DFT results

r2SCAN+rVV10 with HSE06 band edges run on Cs2Se3 (110)/Ag3PSe4 (010) heterojunction finished: valence band offset (film relative to the substrate) = 0.706 eV, conduction band offset (film relative to the substrate) = 1.02 eV
r2SCAN+rVV10 with HSE06 band edges run on MoO3 (100)/tetragonal BaTiO3 (110) heterojunction finished: valence band offset (film relative to the substrate) = -2.35 eV, conduction band offset (film relative to the substrate) = -2.43 eV
r2SCAN+rVV10 with HSE06 band edges run on β-W (100) on top of Ca2ZnN2 (001) (remark: this method failed a lab check: a barrier's change between two metals on one substrate) finished: Ec − EF at the interface = 0.500 eV, EF − Ev at the interface = 1.10 eV
r2SCAN+rVV10 with HSE06 band edges run on BeTe (110)/K2HgO2 (101) heterojunction, lattice match 3 finished: valence band offset (film relative to the substrate) = -0.954 eV, conduction band offset (film relative to the substrate) = -1.86 eV